Simulation summary

| crystal | method | remark | result |
|---|---|---|---|
| Ge (100)–Mo₈P₅ interface | r²SCAN with HSE06 band edges | this method failed its lab check | n-type SBH 0.75 eV; p-type SBH -0.10 eV |
| cubic Co₂FeSi (100) deposited on cubic FeS₂ (100) | r²SCAN+rVV10 with HSE06 band edges | this method failed a lab check: a barrier's change between two metals on one substrate | n-type SBH 0.39 eV; p-type SBH 1.85 eV |
| a-GaNbO₄/4H-SiC | r²SCAN with hybrid band edges | a learned potential made the glass; this method failed a lab check: barrier for electrons | conduction band discontinuity (GaNbO₄ minus 4H-SiC) 0.086 eV |
| Si (100)–BePd interface | r²SCAN with HSE06 band edges | this method failed its lab check | n-type SBH 0.58 eV; p-type SBH 0.54 eV |